formula & system & theory & remark & log10 k$_f$(200 °C) in s⁻¹ & log10 k$_f$(300 °C) in s⁻¹ & log10 k$_f$(400 °C) in s⁻¹ \\
\hline
the reaction Ru(CH3)Cp(CO)2* → Ru(CH2)Cp(CO)2* + H* on Ru(0001) precovered with 6.3 CH3 per nm² & 1.59 nm² cell & harmonic transition-state theory on optB88-vdW//rev-vdW-DF2 & the same calculation in rev-vdW-DF2 missed its lab check on clean surfaces' barriers; the layer rearranges into a higher form than its reference, and a lower one may exist; the barrier may be too high, as the path starts above the reactants' lowest state; the search may have missed a lower arrangement of the layer; may be too fast, as any rise to the separated fragments isn't counted & 6.9 & 7.9 & 8.7 \\